DFT results

crystal	case	theory	remark	result
the reaction RuCp2* → Ru(cyclo[CCHCHCHCH])(Cp)* + H* on Ru(0001) precovered with 3.8 NH per nm²	1.59 nm² cell	r2SCAN+rVV10//rev-vdW-DF2	the same calculation in rev-vdW-DF2 missed its lab check on clean surfaces' barriers	activation energy from the adsorbed reactant 0.32 eV
the reaction SiH3Cl* → SiH3* + Cl* on Ni-terminated δ-Ni2Si(100) (axes b < a < c)	-	r2SCAN+rVV10//rev-vdW-DF2	the same calculation in rev-vdW-DF2 missed its lab check; the barrier may be too low, as DFT didn't follow the whole path; it probably has a faster way to split	activation energy from the adsorbed reactant 0.62 eV; ETS relative to the gas-phase reactant -1.50 eV
loss of one H atom from adsorbed CH₂CNH to the surface, forming CH₂CN* and H*, on Si-terminated TaSi₂(10-12)	-	rev-vdW-DF2	this method missed its lab check	activation energy from the adsorbed reactant 1.26 eV; ETS relative to the gas-phase reactant -1.24 eV
loss of one Cl atom from adsorbed Al(CH₃)₂BrCl to the surface, forming Al(CH₃)₂Br* and Cl*, on Al-terminated Al₃Ti(110)	-	optB88-vdW//rev-vdW-DF2	the same calculation in rev-vdW-DF2 missed its lab check; the path may rise further; only an estimate, as no saddle converged; further bonds break past the saddle	activation energy from the adsorbed reactant 0.59 eV
the reaction MoH2Cp2* → MoH2(cyclo[CCHCHCHCH])(Cp)* + H* on Mo(110) precovered with 11.4 O per nm²	1.75 nm² cell	rev-vdW-DF2	this method missed its lab check on clean surfaces' barriers; the layer has a lower arrangement that the search missed; the barrier may be far too high, as the path may not begin at the reactant's lowest pose; the layer rearranges into a higher form than its reference, and a lower one may exist	activation energy from the adsorbed reactant 1.38 eV; ETS relative to the gas-phase reactant -0.60 eV
elementary step MoH₂* + * → MoH* + H* on tetragonal MoSi₂(112) with Si termination	-	rev-vdW-DF2	this method missed its lab check; the barrier may be too low, as DFT didn't follow the whole path	activation energy from the adsorbed reactant 0.62 eV
cleavage of CH₄* into CH₃* and H* on Rh(111) with 6.0 CH₃ per nm² preadsorbed	1.01 nm² surface supercell	r2SCAN+rVV10//rev-vdW-DF2	the same calculation in rev-vdW-DF2 missed its lab check on clean surfaces' barriers; the search may have missed a lower arrangement of the layer; the slab's lower magnetic state isn't used	activation energy from the adsorbed reactant 0.85 eV; Ea of the reverse step, with the products adsorbed apart as the reference 0.78 eV; ETS relative to the gas-phase reactant 0.64 eV; transition-state destabilisation relative to the clean surface, both energies referenced to the gas (positive = less stable) 0.27 eV
the reaction C2H5* → CH3* + CH2* on Cu(111)	-	rev-vdW-DF2	this method missed its lab check	activation energy from the adsorbed reactant 1.55 eV
the reaction CH3C(C)OH* → CH3C(C)O* + H* on Ru/Si-terminated CsCl-type RuSi(110)	-	optB88-vdW//rev-vdW-DF2	the same calculation in rev-vdW-DF2 missed its lab check	activation energy from the adsorbed reactant 0.59 eV
the reaction C2H5* → C2H4* + H* on Sc/Si-terminated ScSi(010) (axes c < a < b)	-	RPBE//rev-vdW-DF2	-	activation energy from the adsorbed reactant 0.80 eV
loss of one Cl atom from adsorbed SiClN(CH₃)₂ to the surface, forming SiN(CH₃)₂* and Cl*, on Si-terminated NiSi₂(111)	-	optB88-vdW//rev-vdW-DF2	the same calculation in rev-vdW-DF2 missed its lab check	activation energy from the adsorbed reactant 0.51 eV
IrH(PF₃)* dissociation to Ir(PF₃)* + H* on the IrAl(110) surface exposing both Al and Ir	-	optB88-vdW//rev-vdW-DF2	the same calculation in rev-vdW-DF2 missed its lab check	activation energy from the adsorbed reactant 0.44 eV